DFT results

Q: What does r2SCAN ΔSCF on HSE06 geometries give for an O atom (bonded to 2 Si at 1.65 to 1.69 Å with an angle of 144°; 1.1 Å from the defect's centre; 0.4 Å into the 4H-SiC from the interface at the Si face (0001) of 4H-SiC) at a C vacancy (charge 0; 1.3 Å into the 4H-SiC from the interface at the Si face (0001) of 4H-SiC) in a stack of SiO<sub>2</sub>/4H-SiC structure with polar interfaces (remark: atoms' shifts narrowly missed their lab check; one small model of the interface; atoms move off their sites; includes this model's interface dipole)?
A: The O 1s core-level shift with respect to the mean binding energy in the interior of a-SiO<sub>2</sub> without the defect is -0.85 eV.

Task: estimate the HSE06 ΔSCF on r2SCAN geometries result for an O atom (neighbours Zn at 1.96 Å (which has 5 O), In at 2.12 Å (6 O), In at 2.17 Å (6 O), In at 2.42 Å (6 O)) in amorphous In-Zn oxide (In:Zn = 2:1) (defect-free, quenched sample 8) (remark: not checked against measurements; a learned potential made the glass).
Answer: oxygen 1s core-level binding energy minus its mean value in the film without defects -0.49 eV